DFT results

At the r²SCAN level, a (10-10) film of YNb2B6 (about 14 Å thick ({11-20} on the underlying hexagonal axes), with V for the outermost Nb) (remark: doubtful: this method may have relaxed the cell to another structure than the given one) shows a density of states within about 0.2 eV of the Fermi level of 0.202 states/eV per atom.